DFT results

r2SCAN run on SiC2N4 (Pn-3m), Li substituting for C, 1 in 16 finished: net spin magnetization integrated over the cell = 3 μB, largest local magnetic moment (spin contribution) = 0.946 μB
RPA@r²SCAN run on tetragonal Nb2CoIr5 (I4/mmm) finished: formation energy = -0.58 eV/atom
PBEsol run on tetragonal WO3 (P-42_1m), neutral W vacancy (V(W)), W-rich limit, 32-atom supercell finished: defect formation energy = 12.67 eV
HISS run on rhombohedral Hf3Rh4In (R-3m) finished: average DOS within approximately ±0.4 eV of the Fermi level = 0.474 states/eV per atom
BLYP run on tetragonal AgCu2 (I4/mmm), neutral Cu vacancy (V(Cu)), Cu-rich limit, 27-atom supercell (remark: doubtful: it includes the strain energy of another functional's geometry) finished: defect formation energy = 0.21 eV
HSE06 run on Mo2C (P-31m), (10-10) surface, 4.5 Å film finished: work function = 4.28 eV; vs expt.: Mo2C (phase not stated): work function = 4.74 eV
rev-vdW-DF2 run on hexagonal NbMoS2Se2 (P-6m2), neutral S on the Mo site (S(Mo)), supercell of 24 atoms finished: average DOS within approximately ±0.4 eV of the Fermi level = 0.563 states/eV per atom
SOGGA run on tetragonal Mn2AgAuCu2Al2 (P-4m2) finished: largest local magnetic moment (spin contribution) = 3.536 μB, magnetocrystalline anisotropy K per atom (K > 0 for an easy axis) = 0.007 meV/atom, Ku = 0.084 MJ/m³, local orbital moment on the most magnetic species = 0.003 μB
r2SCAN run on rhombohedral Pd3NiGa4 (R3) finished: average DOS within approximately ±0.4 eV of the Fermi level = 0.302 states/eV per atom
HSE06 run on tetragonal Ti5Te4 (I4/m), Gd-on-Ti substitution (Gd(Ti)) (12-fold site), substitution level 1/15 finished: average DOS within approximately ±0.4 eV of the Fermi level = 0.423 states/eV per atom, spin polarization ratio near the Fermi energy = -2.04 %, net spin magnetization integrated over the cell = 12.69 μB, largest local magnetic moment (spin contribution) = 7.395 μB
PBEsol run on orthorhombic Pt2Al (Pnma) finished: average DOS within approximately ±0.4 eV of the Fermi level = 0.368 states/eV per atom, shear modulus (VRH average) = 67.58 GPa, modulus of elasticity (Hill average) = 184.6 GPa, VRH Poisson's ratio = 0.366, vL (polycrystal) = 4.471 km/s, transverse acoustic velocity vT in polycrystalline form = 2.056 km/s
HSE06 run on tetragonal VAu3 (P4/nmm) finished: average DOS within approximately ±0.2 eV of the Fermi level = 0.477 states/eV per atom